compound  case  method  remark  r(Cl-Ga) at the TS, bond formed [angstrom]  r(Ti-F) at the TS, bond formed [angstrom]  titanium-chlorine distance in the transition-state geometry, for the bond that breaks [angstrom]  r‡(F-Ga), shorter of two cleaved bonds [angstrom]  r‡(F-Ga), longer of two cleaved bonds [angstrom]  lower bound on ν‡, the imaginary frequency at the saddle point [cm^-1]
β-Ga₂O₃(010) slab with a fluorinated surface holding 11.6 F per nm²  ligand transfer F* + TiCl4 → Cl* + TiFCl3, which hands Cl to a top Ga atom (originally bonded to 3 F and 2 O), A = 1.37 nm² per surface cell  r2SCAN+rVV10  the saddle may be that of another motion; the surface is metastable, as it has a lower form  2.23  1.95  2.59  1.85  3.55  28